## H-H bond scission in adsorbed H2 to give 2 H* on Rh(211) precovered by 5.6 Cl nm⁻², surface cell area 1.07 nm²
rev-vdW-DF2 results
remark: not checked against measurements
reaction energy at infinite separation of the adsorbed species: -0.49 eV

## CH2N* → HCN* + H*, Al/Cu-terminated η2-CuAl(001), axes b < c < a
optB88-vdW//rev-vdW-DF2 results
remark: not checked against measurements
reaction energy at infinite separation of the adsorbed species: 0.51 eV

## surface decomposition of AlCl2* to AlCl* + Cl* on the Al termination of Ni2Al3(10-11)
rev-vdW-DF2 results
remark: this method puts whole depositions too far uphill
reaction energy at infinite separation of the adsorbed species: -0.50 eV

## the reaction H2* + I* → HI* + H* on Mo(110) precovered with 6.2 I per nm², 1.12 nm² cell
RPBE//rev-vdW-DF2 results
remark: not checked against measurements
reaction energy at infinite separation of the adsorbed species: 1.04 eV

## amorphous Na2Si2O5, reaction Si-O + HF → Si-F + H-O of one molecule with one Si-O bond, at one 1.67 Å bond picked as typical, with the attacked Si bonded to 4 O, and the leaving O to 2 Si at an angle of 128° to the bond
r²SCAN on r²SCAN+rVV10 geometries results
remark: the same calculation in r2SCAN+rVV10 missed its lab check on reaction energies; a learned potential made the glass; other bonds change too; the search is unsure in glasses with a metal
energy of the product minus that of the free molecule plus the empty glass: -0.25 eV

## fluorinated α-Al2O3(1-102), with 8.2 terminal F and 8.2 bridging F per nm², etch step *AlF3 + *O + HF(g) + HF(g) → *AlF3-F + *O-H + HF(g), where F is shared with Al (HF splitting its H-F bond over AlF3 and O, with a second HF as the proton's relay), 1.22 nm² cell
r²SCAN+rVV10 results
remark: not checked against measurements; the surface is metastable, as it has a lower form
ΔE_r from isolated reactants to desorbed products: -1.56 eV

## dissociation of adsorbed SiCl3F into adsorbed SiCl3 and F on the Si/Ti-terminated Ti5Si3(0001) surface
rev-vdW-DF2 results
remark: not checked against measurements; the program warned about an electronic state
reaction energy at infinite separation of the adsorbed species: -1.72 eV

## HN(CH3)2* dissociation to N(CH3)2* + H* at the (111) surface of platinum
RPBE//rev-vdW-DF2 results
remark: not checked against measurements
reaction energy at infinite separation of the adsorbed species: 0.88 eV

## reaction O2* → 2 O* on Al/Cu-terminated θ-CuAl2(101)
r²SCAN+rVV10//rev-vdW-DF2 results
remark: not checked against measurements
reaction energy at infinite separation of the adsorbed species: -5.41 eV

## ScF3(100) surface at its five-coordinated site, ligand transfer F* + HBr → Br* + HF, which hands Br to a top Sc atom (originally bonded to 5 F), 1.62 nm² surface cell
r²SCAN+rVV10 results
remark: not checked against measurements
ΔE_r from isolated reactants to desorbed products: -0.04 eV
energy of the adsorbed products relative to the separated reactants, before desorption: -0.47 eV
desorption energy of the product molecule: 0.43 eV

## reaction Al(EtCp)(CH3)* → Al(EtCp)* + CH3* on Al-terminated NiAl(100)
r²SCAN+rVV10//rev-vdW-DF2 results
remark: this method puts whole depositions too far uphill; an adsorbate's ring lies on the surface, and has nearly left its metal
reaction energy at infinite separation of the adsorbed species: -0.43 eV

## hydrogenated amorphous silicon carbide (SiC:H) with 42% H (modelled as Si40C44H60), reaction Si-C + CH3OH → Si-OCH3 + H-C of one molecule with one Si-C bond, at one 1.88 Å bond picked for a low transition state, with the attacked Si bonded to 4 C, and the leaving C to 4 Si at angles of 85°, 119° and 137° to the bond
rev-vdW-DF2 on r²SCAN+rVV10 geometries results
remark: the same calculation in r2SCAN+rVV10 missed its lab check on reaction energies; the glass is a bond-switching model; other bonds change too; the attacked bond doesn't fully break
energy of the product minus that of the free molecule plus the empty glass: 0.97 eV

## bond scission step Si3H8* → SiH3SiHSiH3* + H* on the Ni/Si-terminated (111) facet of NiSi at an initial coverage of 6.9 Cl* per nm², surface cell area 1.16 nm²
rev-vdW-DF2 results
remark: not checked against measurements; an adsorbed state may be short-lived; the layer rearranges into a higher form than its reference, and a lower one may exist
reaction energy at infinite separation of the adsorbed species: -0.04 eV

## MgAl2O4 glass, reaction Al-O + HF → Al-F + H-O of one molecule with one Al-O bond, attack on the Al of one AlO4 unit, at a 1.75 Å bond selected for a low-lying product, leaving O shared by 2 Al and 1 Mg at 96° and 132° to that bond
PBE0-D3(BJ) on r²SCAN+rVV10 geometries results
remark: the same calculation in r2SCAN+rVV10 missed its lab check on reaction energies; a learned potential made the glass; other bonds change too; the search is unsure in glasses with a metal; the molecule falls apart with no barrier; the attacked bond doesn't fully break; includes a lasting rearrangement of the glass
energy of the product minus that of the free molecule plus the empty glass: -2.06 eV

## CH3* dissociation to CH2* + H* at the (100) surface of iridium
optB88-vdW//rev-vdW-DF2 results
remark: not checked against measurements
reaction energy at infinite separation of the adsorbed species: -0.39 eV

## CH3C(O)CHC(CH2)O loss from adsorbed Co(CH3C(O)CHC(CH2)O)(acac)2 to give Co(acac)2* + CH3C(O)CHC(CH2)O* on Co(0001), acac: acetylacetonate
rev-vdW-DF2 results
remark: this method puts whole depositions too far uphill
reaction energy at infinite separation of the adsorbed species: -0.42 eV